We ran vdW-DF2 on the point defect Cd$_\text{Zn}$ (11-fold site) in Ir$_{2}$AuZn$_{4}$ (No. 65) (1/16 substitution) (remark: doubtful: it includes the strain energy of another functional's geometry) and found that its substitution energy E$_{sub}$ is 0.6 eV.
We ran PET-OMAD-S (machine-learned potential) on the point defect Sc$_\text{Ta}$ (site 1 of 2) in 4H(b)-TaSe$_{2}$ (1/16 substitution) (remark: doubtful: it includes the strain energy of another functional's geometry) and found that its substitution energy E$_{sub}$ is -1.3 eV.
We ran PET-OMAD-S (machine-learned potential) on the point defect Bi$_\text{Sn}$ in Hf$_{6}$MnSn$_{2}$ (No. 189) (1/6 substitution) and found that its substitution energy E$_{sub}$ is 0.5 eV.
When the point defect Lu$_\text{Y}$ in MgYAg$_{6}$ (No. 12) (1/4 substitution) is calculated with GGA-PBEsol, the substitution energy E$_{sub}$ is 0.0 eV.